Simulation summary

DFT-LDA run on tetragonal BaSrZr2O6 (P4/mmm, #123) finished: atomic volume = 14.0 Å³/atom